Computed values

the reaction H2O* + I* → HI* + OH* on Al/Sc-terminated Al3Sc(111) by rev-vdW-DF2 (remark: not checked against measurements) → reaction energy (each species adsorbed separately) 0.64 eV
Ru(0001) at a terrace loading of 1.0 F/nm², etch step *RuF4 + *F → RuF5(g) (the Ru is an adatom, and takes F from the terrace), periodic surface cell, 1.01 nm² in area by RPBE//r2SCAN+rVV10 (remark: not checked against measurements; its electronic state is in doubt; other bonds change too) → reaction energy (to the adsorbed products, before desorption) -0.01 eV